adsorbed CH$_{3}$N(CH$_{2}$)CH$_{2}$ on Al-terminated RuAl(100)
functional: rev-vdW-DF2
nearest surface Al distance from adsorbate C: 2.07 angstrom
nearest surface Al distance from adsorbate N: 2.05 angstrom
d$_{max}$(C-N) within the adsorbate: 1.53 angstrom

CH3C(CH)N adsorbed on Al-terminated Al3Ta(110)
functional: rev-vdW-DF2
nearest surface Al distance from adsorbate C: 2.12 angstrom
nearest surface Al distance from adsorbate N: 1.97 angstrom
nearest surface Ta distance from adsorbate N: 2.27 angstrom
intra-adsorbate C–H bond length: 1.10 angstrom
maximum C–C bond distance in the adsorbate: 1.51 angstrom
intra-adsorbate C–N bond length: 1.38 angstrom

CH3CHCH3 adsorbed on Al-terminated γ-TiAl(110)
functional: rev-vdW-DF2
nearest surface Al distance from adsorbate C: 2.04 angstrom
adsorbate C–C bond length: 1.53 angstrom

Al(C$_{2}$H$_{5}$)$_{3}$I/θ-CuAl$_{2}$(001) (Al-terminated)
functional: rev-vdW-DF2
nearest surface Al distance from adsorbate C: 2.51 angstrom
nearest surface Al distance from adsorbate I: 2.78 angstrom
d$_{max}$(Al-C) within the adsorbate: 2.04 angstrom
maximum C–C bond distance in the adsorbate: 1.54 angstrom
intra-adsorbate Al–I bond length: 2.80 angstrom

cyclo-C(CH)CCHCHCH adsorption structure on Al$_{3}$Sc(111) with Al/Sc surface termination
functional: rev-vdW-DF2
nearest surface Al distance from adsorbate C: 2.04 angstrom
nearest surface Sc distance from adsorbate C: 2.25 angstrom
nearest surface Sc distance from adsorbate H: 2.22 angstrom
maximum C–C bond distance in the adsorbate: 1.48 angstrom

C2H4 adsorbed on bare AlN(10-10), coverage 1.08 per nm², intact
functional: r2SCAN+rVV10
minimum C-Al distance between adsorbate C and surface Al: 1.97 angstrom
minimum C-N distance between adsorbate C and surface N: 1.52 angstrom
largest-magnitude change in C-C bond length on adsorption (signed): 0.223 angstrom
largest change in C–H bond distance upon adsorption: 0.014 angstrom

adsorbed CH$_{3}$CH$_{2}$CH$_{2}$CH on Al-terminated Al$_{3}$Ti(110)
functional: rev-vdW-DF2
nearest surface Al distance from adsorbate C: 1.98 angstrom
nearest surface Ti distance from adsorbate C: 2.65 angstrom
nearest surface Ti distance from adsorbate H: 2.11 angstrom
maximum C–C bond distance in the adsorbate: 1.54 angstrom

adsorbed CH$_{3}$CCH on NiAl(110) (mixed Al/Ni termination, Al precoverage 12.8 nm⁻²), 0.94 nm² cell
functional: rev-vdW-DF2
nearest surface Al distance from adsorbate C: 2.00 angstrom
intra-adsorbate C–H bond length: 1.10 angstrom
maximum C–C bond distance in the adsorbate: 1.51 angstrom